When the Brᵢ defect in ZrN (Fm3̄m) (minimum-energy Br_N kick-out configuration, Br adjacent to 4 N and 6 Zr, N host atoms displaced from lattice sites, Br delivered from HBr with release of H₂) is calculated with r2SCAN+rVV10 on rescaled r2SCAN geometries (remark: not checked against measurements; the small cell strains the interstitial, raising its energy), the solution energy E_sol excluding zero-point energy is 9.29 eV and the energy of dissolution (r2SCAN ZPVE included) is 9.31 eV.
When gaseous SiH2(nBu) (name: butyldihydridosilicon) is calculated with binary-encounter-Bethe (BEB) theory on Hartree-Fock orbitals with an ωB97M-V threshold (remark: this method missed its lab check), the maximum of the total ionization cross section σ_ion(E) for electron collisions is 14.8 Å².
We ran HSE06 on the Hᵢ-F_O associate in zircon-type HfSiO₄ (charge -1, spin 1/2, about C1 symmetry, nucleus: Si with 1 H at 1.47 Å, 3 O at 1.65 to 1.67 Å and 1 F at 1.98 Å, 3.59 Å from the atom with the most spin) (remark: this charge is never the stable one; the isotropic part lacks core polarization) and found that its ²⁹Si Fermi contact term is -124 MHz and its ²⁹Si anisotropic HFCC A_aniso (A∥ = A_iso + 2A_aniso) is -3.01 MHz.
When the reaction In (adatom) + Si (top layer) → In (top layer) + Si (adatom) (an adatom's exchange into the top layer) on clean Si(001)-(2×1) (surface cell area 2.36 nm²) is calculated with RPBE//r2SCAN+rVV10 (remark: not checked against measurements; its electronic state is in doubt), the energy change of the reaction is 1.13 eV.
When the vapor-phase abstraction reaction of SiH₂I₂ with oxygen atoms producing SiHI₂ and OH is calculated with ωB97X-D3(BJ), the entropy of reaction at 298 K and 1 bar is 31.8 J/(mol K) and the zero-point vibrational energy contribution to the heat of reaction is -2.1 kJ/mol.
When a single Al adatom on Al(111) with Cr in a quarter of its top layer is calculated with r2SCAN+rVV10 (remark: not checked against measurements; the added element's arrangement is assumed), the ΔE_hop, easy direction is 0.129 eV and the exchange diffusion barrier with a surface atom is 0.675 eV.
We ran RPBE//r2SCAN+rVV10 on the etch step (*Ge)2GeBr2 + Br(g) → (*Ge)GeBr3 + *Ge• (Br• breaking the Ge-Ge back bond; once the site has reacted with 1 HBr) on Ge(100)-(2×1) passivated with one H per dimer atom (two per dimer) (surface unit cell of 1.28 nm²) (remark: not checked against measurements; its electronic state is in doubt; the radical is already chemically bound; without the halogen atom's spin-orbit coupling) and found that its adsorption energy before reaction (negative if bound) is -0.79 eV.
When InMe3 adsorbed on bare WC(0001), ending in W (coverage 1.14 per nm², reacted: split into InCH3 (on W) and 2 × CH3 (on W), 2 In-C bonds opened) is calculated with r2SCAN+rVV10, the adsorption energy contribution from nonlocal vdW correlation is -0.72 eV.
When an O atom (bonded to 3 In and 1 Zn; 3.17 Å from the defect) at an O vacancy (charge 0; the missing O was bonded to 1 In and 2 Zn; nearest metals Zn at 1.2 Å, In at 1.8 Å, Zn at 2.5 Å, Zn at 3.3 Å and Zn at 3.3 Å) in amorphous mixed oxide of indium, gallium and zinc in the atomic proportions 2:1:3 is calculated with r2SCAN (remark: such values missed their lab check; a learned potential made the glass), the NQCC C_Q for ¹⁷O is -3.62 MHz and the ηQ is 0.47.
We ran rev-vdW-DF2 on I loss from SiF₃I* to give SiF₃* and I* on the Si-terminated (210) facet of HfSi (axis convention b < c < a) (remark: not checked against measurements) and found that its ΔE of reaction with adsorbates at infinite separation is -1.46 eV.
When the gas-phase protolysis Ta(OH)Cl4 + H2O → Ta(OH)2Cl3 + HCl is calculated with CCSD(T)//ωB97X-D3(BJ) (remark: the same calculation in ωB97M-V missed its lab check on transition metals' reaction enthalpies), the enthalpy of reaction at 298 K is -4.2 kJ/mol.
We ran PBEsol on r2SCAN geometries on an added Rh atom in a-Ta₃₆Si₁₄N₅₀ (initial guess: largest voids, structure relaxed, mean across sites) (remark: the same calculation in r2SCAN missed its lab check; a learned potential made the glass; the glass settled further at some sites; an estimate, as the glass settled further at some sites; single hops understate the barrier to diffusion) and found that its dissolution energy at the saddle point of the lowest-barrier hop, relative to bulk Rh is 1.13 eV.
We ran r2SCAN on an extra Ge atom in amorphous sp²-bonded BN (charge state 0, averaged over cells) (remark: the glass is a bond-switching model; the guest binds to a flaw of the glass in some cells) and found that its Bader charge of Ge in the initial state of the migration is 0.83 e, its total spin moment at the initial state (IS) of the hop is 0.0 μB, its first-neighbor distance of Ge at the starting point of the migration path is 2.01 Å and its E_strain of the glass (initial state of migration) is 0.36 eV.
We ran ωB97M-V without VV10//ωB97X-D3(BJ) on gaseous Se(NH2)(NEt2) (name: amido(diethylamido)selenium) (remark: not checked against measurements) and found that its static isotropic electronic polarizability α_iso is 14.4 Å³.
When the gas-phase protolysis MoH2(EtCp)2 + HCOOH → MoH2(EtCp)(HCOO) + EtCpH (EtCpH: 1-ethylcyclopentadiene) is calculated with ωB97X-D3(BJ), the length of the newly formed Mo–O bond in the first product is 2.10 Å, the Mo-O Mayer BO (bond formed, product 1) is 0.88, the Hirshfeld atomic charge of molybdenum in product 1 is 0.46 e, the new H–C bond length in the second product is 1.11 Å and the Mayer bond order of the new H-C bond in the second product is 0.92.
We ran optB88-vdW on rev-vdW-DF2 geometries on an ordered monolayer of the carboxylic acid C12H22O2 (R-COOH → RCOO* + ½ H2, R = undec-10-enyl) on Cu(100) (clean surface) (grafting density 4.51 molecules/nm², 2 per simulation cell) (remark: not checked against measurements; noisy by about 0.05 eV) and found that its work function of the surface without the monolayer is 4.85 eV.
When the reaction SiH4(g) → SiH3* + H* (dissociative adsorption) at the two atoms of one dimer (bare As and bare As) on clean c(4×4)β surface of AlAs(001) (the block's centre dimer, cell area 1.28 nm²) is calculated with rev-vdW-DF2//r2SCAN+rVV10 (remark: not checked against measurements), the reactant adsorption energy (negative if bound) is -0.20 eV.
When an In atom (neighbours O at 2.07, 2.07, 2.10 and 2.15 Å; H at 1.81 Å; nearest metal Zn at 3.22 Å; 1.81 Å from the defect) at interstitial H (charge -1; as H on metal; nearest metals In at 1.8 Å, In at 1.9 Å, Zn at 2.7 Å, Zn at 3.4 Å and In at 3.4 Å) in amorphous mixed oxide of indium, gallium and zinc in the atomic proportions 5:1:3 is calculated with r2SCAN (remark: such values missed their lab check, which had only other elements; a learned potential made the glass; usually not the lowest form at this charge; includes a lasting rearrangement of the glass), the indium-115 quadrupolar coupling C_Q is 151 MHz and the ηQ is 0.84.
When the Sc_Al-Hf_Al associate in AlN (charge +1, atom: N with 2 Al at 1.88 to 1.89 Å, 1 Hf at 2.01 Å and 1 Sc at 2.10 Å, 2.0 Å from the defect) is calculated with PBEsol ΔSCF on r2SCAN geometries (remark: such values missed their lab check), the N 1s XPS chemical shift relative to the defect-free host is 0.46 eV.
When the Vac_Ga-Mn_Ga associate in GaN (charge +2, spin 5/2, about Cs symmetry, nucleus: Ga with 4 N at 1.93 to 1.94 Å, 4.53 Å from the atom with the most spin, mean of 2 alike) is calculated with DD-PBE0 on HSE06 geometries (remark: a state with opposed spins is lower; the ground state is unsure), the CQ(⁶⁹Ga) is 9.90 MHz and the spin density integrated over the atom's Voronoi cell is -0.003 electrons.
When a gallium vacancy near the interface of HfO₂ with the (0001) surface of GaN (interface 1: Ga-polar GaN(0001) against HfO₂, site 0.9 Å into GaN with 3 N and 1 O neighbours) is calculated with HSE06 (remark: one site in one model; the defect moves or rebonds away from this site), the total spin magnetization in charge state +4 is 1 μB, the smallest N-N interatomic distance across the vacant site (charge state +4) is 1.09 Å and the maximum on-site spin moment from Hirshfeld partitioning, on N, charge state +4 is 0.76 μB.
We ran PBE0-D3(BJ)/SMD//B3LYP-D4 on the aqueous cleavage of the Si-C bond of Si(OH)3-CF3 (a cluster model of a low-k film, as made or after a plasma) by HF2⁻ (3 further explicit waters, etchant at 1 mol/L, associative path) (remark: this method missed its lab check; the change with temperature is unreliable) and found that its log10(k_Eyring/s⁻¹) per bond at 80 °C with 1 mol/L etchant is 2.2.
When the Nb_Zr-Hf_Zr associate in m-ZrO₂ (charge -1, spin 1, about C1 symmetry, nucleus: Zr with 7 O at 2.07 to 2.26 Å, 3.43 Å from the atom with the most spin) is calculated with PBEsol on HSE06 geometries, the spin density integrated over the atom's Voronoi cell is 0.021 electrons.
When aluminum vacancy near the Al₂O₃/Al₀.₂₅Ga₀.₇₅N(0001) interface (3.4 Å into the Al0.25Ga0.75N from interface 1, the Ga face, (0001), of Al0.25Ga0.75N against Al2O3, at a site bonded to 4 N, Fermi level at the VBM of Al0.25Ga0.75N, against fcc Al) is calculated with r2SCAN (remark: one site in one model; not checked against measurements), the formation energy of the 0 charge state is 9.25 eV, the formation energy of the -1 charge state is 10.16 eV, the formation energy of the -2 charge state is 11.55 eV and the formation energy of the -3 charge state is 13.54 eV.